Calculated properties

H elimination from Mo((CH₃)₃CN)2(N(CH₃)₂)2* to Mo((CH₃)₃CN)2(CH₃NCH₂)(N(CH₃)₂)* + H* on the Mo(110) slab precovered by 4.6 CO species per nm², supercell area of 1.75 nm² by r2SCAN+rVV10//rev-vdW-DF2 (remark: the same calculation in rev-vdW-DF2 missed its lab check on clean surfaces' barriers) -> activation energy (Ea) relative to the adsorbed reactant state 0.49 eV, coverage-induced shift of the transition-state energy from its clean-surface value, both relative to the gas phase 0.22 eV
an extra Sr atom in amorphous HfO2, charge +2, mean over cells by r2SCAN meta-GGA (remark: not checked against measurements; a learned potential made the glass; a lower path may be missing; a saddle is unconfirmed; the glass settles at the lowest site, which raises the barrier) -> diffusion barrier for 10 Å of travel starting at the global-minimum site 6.25 eV
Ge–O bond cleavage in Ge(OH)₃-OGe(OH)₃ (a cluster model of GeO₂) by OH⁻ in aqueous solution, with 4 extra explicit water molecules and 1 M etchant, via an associative route by PBE0-D3(BJ)/SMD//B3LYP-D4 (remark: this method missed its lab check; the change with temperature is unreliable) -> base-10 logarithm of the per-bond Eyring rate in s⁻¹ at 80 °C and an etchant concentration of 1 mol L⁻¹ 7.9
reaction H₂* → 2 H* on Ta-precovered (15.8 nm⁻²), Al-terminated Al₃Ta(110), supercell area of 1.4 nm² by harmonic transition-state theory on r2SCAN+rVV10//rev-vdW-DF2 (remark: the same calculation in rev-vdW-DF2 missed its lab check on clean surfaces' barriers) -> log10 of the reverse rate constant in s⁻¹ at 300 °C, per site at unit coverages -4.6, log10 of the fraction of gas-phase collisions with the surface that lead to reaction at 300 °C 0.0
bare buckled-dimer Ge(100)-p(2×2) surface, band of the skeletal bend at N bonded to two C and Ge (mixed with the skeletal bend at Ge bonded to three Ge and N; one mode per cell) at the reacting site after the step Hf(NEtMe)4 → Hf(NEtMe)3* + NEtMe*, 1.3 nm² surface cell by DFT (PBEsol) (remark: not checked against measurements; another conformer than in r2SCAN+rVV10; the product may have lower forms; rough, from few k-points) -> absolute IR intensity A per cell (E ∥ surface, both directions summed) 36 km/mol
single Sr atom on S-deficient freestanding monolayer 1T-ZrS₂, one S atom removed from the top surface by RPBE on r2SCAN+rVV10 geometries (remark: the same calculation in r2SCAN+rVV10 missed its lab check) -> E_ads at the most favorable site, referenced to the isolated atom, positive for binding 3.03 eV, saddle-point energy for permeation relative to the free atom 0.52 eV, lowest-energy-site energy with respect to an adatom on the pristine monolayer 0.33 eV, transition-state energy for passing through the sheet, relative to an adatom on the pristine sheet 3.88 eV
the aqueous cleavage of the Si-N bond of Si(OH)3-NH2 (a cluster model of silicon nitride) by OH⁻, 6 further explicit waters, etchant at 1 mol/L, associative path by PBE0-D3(BJ)/SMD//B3LYP-D4 (remark: this method missed its lab check; the change with temperature is unreliable; ωB97M-V's Si-N barriers are far below those from measured etch rates) -> base-10 logarithm of the per-bond Eyring rate in s⁻¹ at 80 °C and an etchant concentration of 1 mol L⁻¹ 5.0
RhF₆* dissociation to RhF₅* + F* on B/Rh(111) with 23.8 B atoms/nm², supercell area of 1.01 nm² by rev-vdW-DF2 (remark: the layer has a lower arrangement that the search missed; the surface itself rearranges; counts from the reactant's rearranged layer) -> Rh-F bond length in the transition state (breaking bond) 3.06 Å, absolute value of the transition-state imaginary frequency, frozen slab 20 cm-1, Bader charge on the adsorbate in the transition state (net) -2.34 e, ZPE correction to the forward barrier -0.01 eV
the reaction Ni(tmeda)Cl2* + Al(CH3)3* → Ni(tmeda)Cl* + Al(CH3)3Cl* on Al-terminated NiAl(100), tmeda: tetramethylethylenediamine by harmonic transition-state theory on r2SCAN+rVV10//rev-vdW-DF2 (remark: the same calculation in rev-vdW-DF2 missed its lab check on barriers; a bond is so stretched that an adsorbate may be little more than its pieces; the barrier may be far too high, as the path may not begin at the reactant's lowest pose; only an estimate, as no saddle converged) -> log10 of the reverse rate constant in s⁻¹ at 300 °C, per site at unit coverages 10.1
gas-phase dissociative electron attachment e⁻ + GaCl2(hmds) → GaCl(hmds) + Cl⁻, hmds: bis(trimethylsilyl)amido by ωB97M-V//ωB97X-D3(BJ) (remark: not checked against measurements) -> Eth (thermochemical, 0 K) 0.73 eV
Ir(hfac)(CO)2 adsorbed on Ir(211) precovered with 5.5 CH3 per nm², 1.82 nm² cell, hfac: hexafluoroacetylacetonate by optB88-vdW//rev-vdW-DF2 (remark: the same calculation in rev-vdW-DF2 missed its lab check on clean surfaces; an adsorbed state may be short-lived) -> ΔΔE_ads vs. clean surface (positive = weaker binding) 1.42 eV
SiO₂ (amorphous, surface OH: 4.1 nm⁻²), band of the antisymmetric C-H stretch of CH3 bonded to N (mixed with the symmetric C-H stretch of CH3 bonded to C; the lower in wavenumber of 2 such; one mode per cell) at the reacting site after the step O-H* + (O)2Hf(NEtMe)2* → (O)3Hf(NEtMe)* + HNEtMe (earlier: Hf(NEtMe)4 binds at O-H and loses NEtMe as HNEtMe, then the grafted group loses NEtMe as HNEtMe to another O-H), 1.5 nm² surface cell by r2SCAN+rVV10 (remark: not checked against measurements; one small patch, and a learned potential made the glass; the product may have lower forms) -> IIR per cell (E ⊥ surface) 0.5 km/mol